DFT results

compound	case	theory	remark	result
monoclinic ZrO2	Se_O center, on the O site with 3 Zr neighbours at a mean 2.09 Å, net spin 1 μB at charge +1 and 0 μB at charge 0	DFT (r2SCAN)	it has rearranged away from the named sites; one charge is never the lowest (negative U); this method missed its lab check	(+1/0) donor level above the valence band 1.32 eV; (+1/0) donor level below the conduction band 2.83 eV
α-Al2O3	Ta_Al center, net spin 1 μB at charge +1 and 2 μB at charge 0	DD-r2SCAN	-	(+1/0) donor level above the valence band 6.47 eV; (+1/0) donor level below the conduction band 3.68 eV
Al1 N1	Ca_Al–Ca_Al pair, in its lowest form at each charge	hybrid DFT (HSE06)	not checked against measurements	(0/-1) acceptor level above the valence band 0.99 eV; pressure coefficient of the (0/-1) transition level relative to the valence band maximum 5 meV/GPa; pressure coefficient of the energy separation from the (0/-1) level up to the CBM 39 meV/GPa
baddeleyite-type HfO2	Lu_Hf–Ta_Hf pair, in its lowest form at each charge	HSEsol	its two charges lie on unlike sites or axes; not checked against measurements	(0/-1) acceptor level above the valence band 4.84 eV; pressure coefficient of the (0/-1) transition level relative to the valence band maximum 23 meV/GPa; pressure coefficient of the energy separation from the (0/-1) level up to the CBM -12 meV/GPa